We ran r²SCAN on Mg2Sn4CN (P-3m1) and found that its density of states N(E) averaged over approximately E_F ± 0.2 eV is 0.407 states/eV per atom.

We ran HSEsol on tetragonal ScTiPd₆ (P4/mmm) (remark: doubtful) and found that its density of states N(E) averaged over approximately E_F ± 0.2 eV is 0.192 states/eV per atom.

We ran rVV10+SOC on monoclinic SiMnSe₄ (C2/m) (biaxial ε_∥ = -1%, (100) plane) and found that its density of states N(E) averaged over approximately E_F ± 0.2 eV is 0.249 states/eV per atom, its highest spin magnetic moment among all atomic sites is 2.809 Bohr magnetons and its largest magnitude of the atomic orbital moment μ_L is 0.037 Bohr magnetons.

We ran DFT-LDA on Mo3NbAl2N2 (P3m1) and found that its density of states N(E) averaged over approximately E_F ± 0.2 eV is 0.798 states/eV per atom.

We ran optB88-vdW on hexagonal InBi₂ (P6/mmm) ([1-100] axis strained uniaxially by +1.6%) and found that its density of states N(E) averaged over approximately E_F ± 0.2 eV is 0.525 states/eV per atom and its avg. Fermi velocity v_F is 9.981 10⁵ m/s.

When monoclinic Pb₄Se₅S (C2/m) (at the lattice parameters of Sn₄Se₅S) is calculated with r2SCAN-L, the density of states N(E) averaged over approximately E_F ± 0.2 eV is 0.138 states/eV per atom.

When Pt5Sn2 (P4/mmm) is calculated with r²SCAN, the density of states N(E) averaged over approximately E_F ± 0.2 eV is 0.195 states/eV per atom, the polycrystalline shear modulus in the Voigt-Reuss-Hill approximation is 65.47 GPa, the aggregate Young's modulus Y (VRH) is 176.5 GPa, the elastic stiffness constant C11 is 257.3 GPa, the elastic stiffness constant C12 is 158.3 GPa and the elastic stiffness constant C13 is 165.0 GPa.

We ran GGA-PBEsol on rhombohedral Co₄CuAl₃ (R-3m) and found that its density of states N(E) averaged over approximately E_F ± 0.2 eV is 0.698 states/eV per atom.

When tetragonal Fe₃Pt₂Co₃ (P-4m2) is calculated with WC, the density of states N(E) averaged over approximately E_F ± 0.2 eV is 1.015 states/eV per atom, the spin polarization near the Fermi level is -54.35 % and the highest spin magnetic moment among all atomic sites is 2.823 Bohr magnetons.

We ran r2SCAN+D3(BJ) on cubic AsS (Fm-3m) (external pressure of 4.5 GPa) and found that its density of states N(E) averaged over approximately E_F ± 0.2 eV is 0.530 states/eV per atom, its avg. Fermi velocity v_F is 12.90 10⁵ m/s and its enthalpy relative to the C2/c phase is 284.1 meV atom⁻¹.

We ran GGA-PBEsol on L12 TaRh₃ and found that its density of states N(E) averaged over approximately E_F ± 0.2 eV is 0.525 states/eV per atom, its avg. Fermi velocity v_F is 5.360 10⁵ m/s, its polycrystalline shear modulus in the Voigt-Reuss-Hill approximation is 169.9 GPa, its aggregate Young's modulus Y (VRH) is 427.6 GPa, its elastic stiffness constant C11 is 459.5 GPa and its elastic stiffness constant C12 is 212.2 GPa.

When hexagonal Sc₂InSe (P6₃/mmc) is calculated with DFT-LDA, the density of states N(E) averaged over approximately E_F ± 0.2 eV is 0.572 states/eV per atom.

We ran optB88-vdW on monoclinic Mo₂NbTe₆ (C2/m) (at the lattice parameters of Mo₂VTe₆) and found that its density of states N(E) averaged over approximately E_F ± 0.2 eV is 0.662 states/eV per atom, its spin polarization near the Fermi level is 10.95 % and its highest spin magnetic moment among all atomic sites is 0.165 Bohr magnetons.

We ran HSEsol on tetragonal La₂Ir₃CuGa₄ (P-4m2) (biaxial ε_∥ = +2%, (110) plane) and found that its density of states N(E) averaged over approximately E_F ± 0.2 eV is 0.550 states/eV per atom, its strain-induced change in total energy is 3.648 meV atom⁻¹ and its average in-plane stress (tensile positive) is 1.440 GPa.

We ran MS0 on monoclinic IrSnS₄ (P2/m) and found that its density of states N(E) averaged over approximately E_F ± 0.2 eV is 0.442 states/eV per atom.

We ran SCAN+rVV10 on orthorhombic Hf₂BAs (Cmcm) and found that its density of states N(E) averaged over approximately E_F ± 0.2 eV is 0.332 states/eV per atom.